Computed values

Task: estimate the r2SCAN+rVV10 result for planar-constrained hexagonal h-BeO with 8.33% of the cations replaced by Mg (fully relaxed, single Be44Mg4O48 SQS).
Answer: average Bader charge of Be 1.76 e, average Bader charge of Mg 1.74 e and average Bader charge of O -1.76 e